First-principles data

rev-vdW-DF2//r2SCAN+rVV10 predicts that the ligand transfer F* + AlCl(CH3)2 → CH3* + AlFCl(CH3), which hands CH3 to the added Al atom (originally bonded to 5 F; already with 2 CH3 in place of as many F) on α-AlF3(01-12) decorated with a single added AlF3 unit (in-plane supercell area: 1.92 nm2) (remark: not checked against measurements) has an adsorption energy E_ads prior to reaction, with negative values for exothermic adsorption of -1.96 eV. PBE0-D3(BJ)//ωB97X-D3(BJ) predicts that the gas-phase dissociative ionization e⁻ + AcOnBu → CH3CH2CH2CH2OCO⁺ + CH3 + 2 e⁻ (parent molecule: butyl acetate) has a thermodynamic threshold (T = 0 K) of 10.83 eV.